First-principles data

BaAuP (space group I41md)
functional: r2SCAN
enthalpy of formation: -1.01 eV per atom

Hg$_3$NBr$_3$ (space group Pm)
functional: r2SCAN
softest optical mode frequency at q = 0 (negative if unstable): 10.54 cm-1

Sr2SF2 (space group P-3m1)
functional: r2SCAN
remark: doubtful
hole effective mass (harmonic mean over directions): 1.542 m₀

TlKGe$_2$Br$_6$ (space group R3)
functional: DD-r2SCANH
calculated E$_g$ (direct): 4.731 eV

Ag$_5$Pt (space group P4/mmm)
functional: mBEEF
electronic density of states near the Fermi level (within about 0.2 eV): 0.324 states/eV per atom

ordered Hf$_{0.5}$Zr$_{0.5}$B$_2$ (space group P6/mmm)
functional: PBEsol
second-order elastic constant C$_{33}$: 468.6 GPa
second-order elastic constant C$_{44}$: 271.6 GPa
isotropic Poisson ratio (VRH): 0.133
speed of sound (longitudinal, polycrystalline): 8.237 km s⁻¹
polycrystalline transverse sound velocity: 5.361 km s⁻¹
Θ$_D$ (elastic): 814.8 K

Al$_2$Ag$_3$TaTi$_4$ (space group P4mm)
functional: HISS
electronic density of states near the Fermi level (within about 0.2 eV): 0.680 states/eV per atom

Ni$_2$MgP$_2$ (space group I4/mmm)
functional: PBEsol
remark: without LO-TO splitting
top zone-centre optical mode: 490 cm-1

ordered InP$_{0.5}$Sb$_{0.5}$ (space group R3m)
functional: LDA
Θ$_D$ (elastic): 234.7 K

Mn$_3$Ge (space group I4/mmm), -1% (100) biaxial strain
functional: EV93
remark: not the ground state
electronic density of states near the Fermi level (within about 0.2 eV): 0.546 states/eV per atom
average electron speed at the Fermi level: 3.041 10⁵ m/s
spin polarization near E$_F$: -29.48 %
max. atomic spin moment m$_s$: 1.960 μB
measured: unstrained Mn3Ge (D0_22, I4/mmm): ordered moment = 1.9 μB (for Mn, 298 K, composition Mn3.4Ge, site II)

Pd$_2$RbCs$_3$Te$_3$Se (space group P1)
functional: PBEsol
remark: doubtful
static k value: 11.0

Cu$_2$Pd (space group C2/m), at 2 GPa
functional: PET-OMat-S (machine-learned potential)
remark: without LO-TO splitting
top zone-centre optical mode: 241 cm-1

AuSr$_2$Sb (space group Amm2)
functional: PET-OMAD-S (machine-learned potential)
Θ$_D$ (elastic): 187.9 K

PdPt5Cu2 (space group I4/mmm)
functional: r2SCAN
mean atomic volume: 14.4 A^3/atom

Al$_3$SrSi (space group I4mm)
functional: HSE06
mean atomic volume: 21.3 A^3/atom

GePdNi$_2$Si$_2$ (space group P4mm)
functional: HSE06
enthalpy of formation: -0.31 eV per atom

MgTa2C (space group R-3m)
functional: PET-OMAD-S (machine-learned potential)
mean atomic volume: 15.4 A^3/atom

CuAlTe2 (space group I-42d), -0.8% biaxial strain in the (001) plane
functional: HSE06
out-of-plane strain ε$_⊥$ for the (001) orientation: 0.906 %

Ga$_2$In$_2$PSb$_3$ (space group Cm), at 1.5 GPa
functional: OFR2
calculated bandgap energy: 0.20 eV

Pt$_3$Nb (space group Pm$\bar{3}$m)
functional: HSE06
calculated bandgap energy: 0.00 eV

NiFe$_3$Hf$_8$ (space group P422)
functional: LDA
enthalpy of formation: -0.29 eV per atom

GaNi$_2$Si (space group P4/mmm)
functional: MS2
remark: doubtful: it includes the strain energy of another functional's geometry
enthalpy of formation: -0.33 eV per atom

BiLiNa$_2$ (space group P6$_3$/mmc)
functional: PBEsol
polycrystalline shear modulus in the Voigt-Reuss-Hill approximation: 15.33 GPa
Hill-averaged Young's modulus: 36.92 GPa
second-order elastic constant C$_{11}$: 47.24 GPa
second-order elastic constant C$_{12}$: 11.43 GPa
second-order elastic constant C$_{13}$: 6.95 GPa
second-order elastic constant C$_{33}$: 42.97 GPa

Sc3RuPt2 (space group C2/m)
functional: HISS
remark: doubtful: the cells may differ in a second way, such as a distortion that only some of them made, so their differences needn't come from the stated change
electronic density of states near the Fermi level (within about 0.4 eV): 0.260 states/eV per atom

Al$_2$PtIr$_2$FeTi$_2$ (space group P$\bar{4}$m2)
functional: PBEsol
magnetic moment per atom: 0.02 Bohr magnetons per atom

Ti2IrAl3 (space group R-3m)
functional: r2SCAN
enthalpy of formation: -0.69 eV per atom

SrCu2Al (space group R-3m)
functional: PBEsol
Θ$_D$ (elastic): 299.8 K

Hf$_2$NSe (space group P6$_3$/mmc)
functional: BLYP
mean atomic volume: 16.3 A^3/atom

Li$_2$GeSeTe (space group P2$_1$/m)
functional: SCAN+rVV10
remark: doubtful: it includes the strain energy of another functional's geometry
enthalpy of formation: -0.78 eV per atom

CaMg$_2$I$_6$ (space group C2/m)
functional: HSE06
calculated E$_g$ (direct): 4.508 eV

InGeSb (space group Cm)
functional: BEEF-vdW
calculated bandgap energy: 0.00 eV

BaSrN6Cl2 (space group Pm)
functional: N12
incompressibility: 38 GPa